Compound, Symmetry, System, Functional, Remark, Result
triclinic Al4GaN3As2, "P1, No. 1", -, PBEsol, -, bulk modulus 126 GPa
orthorhombic Sr2CeO4 (distrontium cerate), "Pbam, No. 55", "Na atom occupying a Sr lattice site, site fraction 1/8", PBEsol, -, lattice constant a 6.058 Å; lattice constant b 10.17 Å; lattice constant c 3.597 Å; mean distance from the doped site to its 6 nearest neighbours 2.588 Å; change in volume per atom -0.894 %
PtPd6Ag, Fm-3m, "Cd substituting for Pd, 1 in 24", SevenNet-l3i5 (machine-learned potential), -, substitution energy -0.9 eV
tetragonal La2Ir4GaSi3, "P-4m2, No. 115", "neutral Ga-on-Si antisite defect (5-fold site), 30 atoms per supercell, pure elements as reference", r2SCAN, -, formation energy 0.8 eV
cubic Cs2PoI6, "Fm-3m, No. 225", "Bi atom occupying a Po lattice site, site fraction 1/4", HSE06, doubtful: it includes the strain energy of another functional's geometry, substitution energy 0.2 eV
cubic Sr8N4O, "F-43m, No. 216", -, vdW-DF-cx, -, calculated smallest direct gap 0.603 eV
monoclinic Cu2AlTeSe2, "Cm, No. 8", "N atom occupying a Te lattice site, site fraction 1/6", r²SCAN+rVV10, -, density of states within about 0.4 eV of the Fermi level 0.569 states/eV per atom
tetragonal Zr2Sn2FeCo, "P4212, No. 90", -, r2SCAN, -, density of states within about 0.4 eV of the Fermi level 0.590 states/eV per atom; spin polarisation near the Fermi level -18.70 %; largest spin moment on one atom 2.019 μB